Simulation summary

compound	symmetry	theory	calculated smallest valence-to-conduction band gap at the same k-point [eV]
Ti3SiO8	Cmmm	HSE06	3.109